Simulation summary

GaScO<sub>3</sub> (No. 148) by MACE-MPA-0 (machine-learned potential) -> volume 11 Å³/atom
ordered Hg<sub>0.25</sub>Zn<sub>0.75</sub>S<sub>0.75</sub>Se<sub>0.25</sub> (No. 156), Au<sub>Hg</sub>, 1/4 substitution by PBE+D3(BJ) (remark: doubtful: the moment doesn't fit the electron count, so bands are partly filled on this k-mesh) -> calculated gap between filled and empty levels 0.000 eV
SnP<sub>3</sub> (No. 166) by DFT (PBE) -> lattice constant a 7.460 Å, lattice constant c 10.77 Å [lab value: a = 7.366 Å (XRD)]
VCrSr<sub>2</sub>O<sub>6</sub> (No. 225), Vac<sub>Cr</sub><sup>×</sup>, 40-atom simulation cell by DFT (PBE) -> mean outward shift of the defect site's first shell of neighbours 0.185 Å, largest shift of a host atom 0.265 Å
ordered CdS<sub>0.5</sub>Se<sub>0.5</sub> (No. 31), (100) surface, 8.3 Å thick film by HSE06@PBE -> electron affinity 3.9 eV
Cd<sub>3</sub>F<sub>2</sub>Br<sub>4</sub> (No. 139) by DFT (LDA) -> calculated band gap 1.6 eV
ordered Mg<sub>0.4</sub>Cd<sub>0.2</sub>Zn<sub>0.4</sub>O (No. 8), V<sub>Zn</sub><sup>×</sup> (site 1 of 2), 30-atom host supercell, chemical potentials taken from the elemental phases by DFT (LDA) (remark: doubtful: it includes the strain energy of another functional's geometry) -> formation energy 6.3 eV
HfSnS2Se2 (P2/m), sheet, 1 layer by PBE+D3(BJ) -> cleavage energy 0.4 J/m2